Simulation summary

r2SCAN+rVV10 run on FeK6S4 (P6_3mc, no. 186) finished: mean K Bader volume = 22.1 Å^3, mean Fe Bader volume = 13.6 Å^3, mean S Bader volume = 38.8 Å^3
r²SCAN run on Na3NpV2S6 (C2/m) finished: opposite-spin valence band edge below the VBM = 1.27 eV, onset of opposite-spin states above the bottom of the conduction band = 1.09 eV
r2SCAN+U run on MnSn3(PO4)4 (Pm) finished: density ρ = 4.19 g/cc
r²SCAN run on Sc6GeSe5 (C2/m) finished: L* = 58, a* = -8, CIELAB b* = -5, chroma in the CIE L*a*b* colour space = 9